When CoPtNi$_{2}$Si$_{4}$ (cobalt platinum nickel silicide) (I4mm, tetragonal) (I4mm order with 20% unlike pairs) is calculated with HISS, the average DOS within approximately ±0.4 eV of the Fermi level is 0.185 states/eV per atom.